{"formula": "rhombohedral LaAlO3", "sg": "R-3c, #167", "case": "Si substituting for La", "xc": "DD-RSH-CAM", "nearest-neighbour distance dNN of Si (neighbour: O), charge +1 [Å]": 1.69, "off-center displacement of Si (charge state +1) [Å]": 1.29, "nearest-neighbour distance dNN of Si (neighbour: O), charge -1 [Å]": 1.80, "off-center displacement of Si (charge state -1) [Å]": 0.81}
{"formula": "body-centered tetragonal NbO2", "sg": "I4_1/a, #88", "case": "Si substituting for O, on the 16f site with 3 Nb neighbours at a mean 2.04 Å", "xc": "DD-RSH-CAM", "remark": "this charge state isn't settled", "nearest-neighbour distance dNN of Si (neighbour: O), charge +6 [Å]": 1.66, "off-center displacement of Si (charge state +6) [Å]": 1.74, "nearest-neighbour distance dNN of Si (neighbour: O), charge +4 [Å]": 1.66, "off-center displacement of Si (charge state +4) [Å]": 1.67, "nearest-neighbour distance dNN of Si (neighbour: O), charge +1 [Å]": 1.71, "off-center displacement of Si (charge state +1) [Å]": 1.53}
{"formula": "C-type Sc2O3", "case": "Si substituting for O", "xc": "HSE", "nearest-neighbour distance dNN of Si (neighbour: O), charge +6 [Å]": 1.61, "off-center displacement of Si (charge state +6) [Å]": 2.69, "nearest-neighbour distance dNN of Si (neighbour: O), charge +4 [Å]": 1.66, "off-center displacement of Si (charge state +4) [Å]": 2.13, "nearest-neighbour distance dNN of Si (neighbour: O), charge +3 [Å]": 1.66, "off-center displacement of Si (charge state +3) [Å]": 2.21}